First-principles data

## KNaAu₂Se₂ (Amm2, No. 38), neutral sodium self-interstitial, 24-atom supercell, elemental reference states
DFT (PBEsol) results
formation enthalpy: 0.6 eV

## Au2Zn2In (P4/mbm)
r2SCAN meta-GGA results
volume per atom: 18 Å³ per atom

## Hf₂GeN (P6₃/mmc, No. 194)
PET-MAD-S 1.6 (machine-learned potential) results
formation energy from the elements: -1.2 eV/atom

## La₆IrCoPt₂ (R3, No. 146), neutral platinum self-interstitial, simulation box of 30 atoms
r2SCAN meta-GGA results
maximum displacement of a host atom from its unrelaxed position: 0.630 angstrom

## FeSbTe (Pnma)
DFT-LDA results
remark: not the ground state; doubtful: it includes the strain energy of another functional's geometry
formation energy from the elements: 0.3 eV/atom

## UNi₂Al₃ (Cmmm, No. 65), neutral aluminum vacancy (site 2 of 2), simulation box of 36 atoms
BEEF-vdW results
D(E) averaged from about 0.4 eV below to about 0.4 eV above EF: 1.015 states/eV per atom
total magnetic moment per cell: 0.000 μB
largest local spin magnetic moment μ_spin: 2.024 μB

## Pd₂AuSi₄ (R3̄m, No. 166), aluminum atom occupying a silicon lattice site (7-fold site), 1 of 28 replaced
AM05 results
D(E) averaged from about 0.4 eV below to about 0.4 eV above EF: 0.318 states/eV per atom

## PdAu, (100) film, about 9 Å thick ({0001} on the underlying hexagonal axes)
DFT (PBEsol) results
D(E) averaged from about 0.2 eV below to about 0.2 eV above EF: 0.870 states/eV per atom

## Hf2Pt2InSb (I-42d), (110) surface, 4.5 Å film
HSEsol results
remark: doubtful: it includes the strain energy of another functional's geometry
surface energy: 1.9 J/m²

## SrLaIr₂Ge₄ (Amm2, No. 38), (010) surface, film thickness 8.8 Å
optB88-vdW results
remark: doubtful: it includes the strain energy of another functional's geometry
surface energy: 1.3 J/m²

## TiNbMo6 (P4/mmm), neutral Ti vacancy, 32-atom cell
HISS results
D(E) averaged from about 0.4 eV below to about 0.4 eV above EF: 0.544 states/eV per atom

## γ-SrRh₂As₂, (100) surface, film thickness 4.0 Å
r2SCAN+SOC results
electron work function: 4.5 eV

## CaIrInGa₂Al (Pmma, No. 51), (001) surface, film thickness 14.2 Å
SevenNet-l3i5 (machine-learned potential) results
surface energy: 0.5 J/m²

## Ta₅Nb₃C₈ (R3̄m, No. 166)
BEEF-vdW results
D(E) averaged from about 0.4 eV below to about 0.4 eV above EF: 0.343 states/eV per atom

## Ta₃Mo₃C₄N₂ (P2, No. 3)
HSE06 hybrid DFT results
volume per atom: 11 Å³ per atom

## Co₂Pd₂Ni₅, (100) slab, approximately 10 Å thick, indexed in the ordered unit cell, with Mn on the outermost Co sites
DFT (PBEsol) results
D(E) averaged from about 0.2 eV below to about 0.2 eV above EF: 1.160 states/eV per atom
spin polarization near the Fermi level: -64.55 %
largest local spin magnetic moment μ_spin: 3.937 μB

## Sm₂O₃ (P3̄m1, No. 164), (0001) surface, film thickness 5.8 Å
PBEsol+SOC results
surface energy: 0.8 J/m²

## MgZn₂O₃, (101̄0) slab, film thickness ~10 Å, {211}-oriented with respect to the parent cubic axes, Sn in place of the outermost Zn
r2SCAN meta-GGA results
CBM depth below vacuum: 4.2 eV

## Ti₅Si₃ (P6₃/mcm, No. 193), platinum atom occupying a titanium lattice site (15-fold site), 1 of 20 replaced
HSE06 hybrid DFT results
remark: doubtful: it includes the strain energy of another functional's geometry
substitutional energy: 0.4 eV

## Co₃CuAl (P2/m, No. 10)
DFT (PBEsol) results
average distance d_avg from Cu to the 12 nearest atoms: 2.518 angstrom
average distance d_avg from Co to the 12 nearest atoms: 2.507 angstrom

## Sr₂Rh, (111) slab, thickness: approx. 8 Å
HSE06 hybrid DFT results
remark: doubtful: this k-mesh is coarse for a metal
electron work function: 2.6 eV

## La₆PSb₅ (C2/m, No. 12), (010) surface, film thickness 13.5 Å
DFT (PBEsol) results
D(E) averaged from about 0.2 eV below to about 0.2 eV above EF: 0.375 states/eV per atom

## Ti6CrGa5 (Immm), (001) surface, 18.0 Å film
SevenNet-0 (machine-learned potential) results
surface energy: 1.4 J/m²

## HfGaAl (P4/nmm, No. 129), (001) surface, film thickness 20.9 Å
DFT (PBEsol) results
surface energy: 1.7 J/m²

## TiMoN (I4₁md, No. 109), (110) surface, film thickness 4.4 Å
DFT (PBEsol) results
surface energy: 3.0 J/m²

## Zn6SnO8 (Fm-3m)
SevenNet-l3i5 (machine-learned potential) results
isotropic Poisson ratio (VRH): 0.342
longitudinal sound velocity vl (polycrystalline): 5.681 km s⁻¹
isotropic aggregate VS: 2.783 km s⁻¹
Debye temperature from elastic wave velocities: 416.1 K

## YNi3AlB (P6/mmm)
r2SCAN+rVV10 results
D(E) averaged from about 0.4 eV below to about 0.4 eV above EF: 0.539 states/eV per atom

## SrCuMnSe₃ (Cmcm, No. 63)
HSE06 hybrid DFT results
largest local spin magnetic moment μ_spin: 4.417 μB

## CaAuAgIn (F4̄3m, No. 216), neutral calcium vacancy, 32-atom supercell, elemental reference states
PET-OMat-S (machine-learned potential) results
formation enthalpy: 1.0 eV

## Sc₆P₂As₃Sb (C2/m, No. 12)
r2SCAN meta-GGA results
formation energy from the elements: -1.5 eV/atom

## La₃GaSi (P2₁/m, No. 11), (010) surface, film thickness 7.3 Å
DFT (PBEsol) results
surface energy: 1.0 J/m²

## YInGa4N6 (Cm)
DFT (PBEsol) results
G_VRH: 71.51 GPa
Young's modulus (Voigt–Reuss–Hill average): 187.3 GPa
isotropic Poisson ratio (VRH): 0.309